CH3C(O)CC(CH3)O adsorbed on Mo(110) precovered with 11.4 O per nm², 1.75 nm² cell
functional: rev-vdW-DF2
remark: the layer has a lower arrangement that the search missed
shortest bond from adsorbate O to surface Mo: 2.15 Å
shortest bond from adsorbate C to surface Mo: 2.29 Å
longest C-C bond length within the adsorbate: 1.49 Å
longest C-O bond length within the adsorbate: 1.33 Å